Simulation summary

Crystal, Symmetry, System, Theory, Remark, Result, lab value
OsRuP4, P2/m, "Co substituting for Ru, 1 in 8", DFT-LDA, doubtful: it includes the strain energy of another functional's geometry, energy of substitution 0.6 eV, -
Ca2SnO4, Pbam, "Ta substituting for Sn, 1 in 4", WC, doubtful: it includes the strain energy of another functional's geometry, energy of substitution -3.2 eV, -
Ti3TaAl8, Amm2, "neutral missing Ti atom (site 2 of 3), 36-atom cell", r²SCAN, -, density of states N(E) averaged over approximately E_F ± 0.4 eV 0.427 states/eV per atom, -
BaNiGa3(100) surface, I4mm, 11.0 Å film, r²SCAN, -, work function φ 3.3 eV, -
L12 TaCo3, -, "Be substituting for Co, 16.7% Be", HSE, -, density of states N(E) averaged over approximately E_F ± 0.4 eV 0.276 states/eV per atom, -
Ti2InGa, P4/mmm, "(110) surface, 8.1 Å film", HSE, -, work function φ 4.2 eV, -
Co2Ni2GeSi3, Fmm2, -, PET-OMat-S (machine-learned potential), doubtful: it relaxed to a cell whose proportions differ from the given one's by over 8%, V/N 12 Å³ per atom, -
SrAu3Si2, P-1, "Sn substituting for Si (6-fold site), 1 in 8", r²SCAN, -, a-axis lattice constant 4.389 Å; length of lattice vector b 7.680 Å; c-axis lattice parameter 8.337 Å; mean distance between the dopant and its 6 nearest neighbours 2.860 Å; change in average atomic volume 2.869 %, -
BaSn2Te3, P-1, -, r²SCAN, -, harmonic mean of the directional hole effective masses 0.155 m₀, -
hcp Ag, P6_3/mmc, "Li at a substitutional site, 1 in 36", rev-vdW-DF2, doubtful: it includes the strain energy of another functional's geometry, energy of substitution -0.5 eV, -
Zr4RuRh(101) surface, P4/mmm, 9.4 Å film, HSE, -, calculated E_g 0.0 eV, -
BaTiO3(001) surface, P2_1/m, 12.6 Å film, HISS, -, "calculated direct gap E_g,dir 6.024 eV", "bulk BaTiO3 (tetragonal, P4mm): smallest direct gap 3.05 eV (single crystal, 298 K, from k^2 extrapolation, optical absorption edge)"